{"formula": "InGaZnO₄ with an amorphous structure", "case": "O atom (bonded to 1 In, 2 Ga and 1 Zn; 3.55 Å from the defect) at an O vacancy (charge 0; the missing O was bonded to 2 In, 1 Ga and 1 Zn; nearest metals In at 1.9 Å, Zn at 2.0 Å, Ga at 2.0 Å, In at 2.1 Å and Zn at 3.3 Å)", "xc": "r2SCAN", "remark": "such values missed their lab check; a learned potential made the glass", "NQCC C_Q for ¹⁷O [MHz]": -2.42, "quadrupolar asymmetry parameter η_Q": 0.76}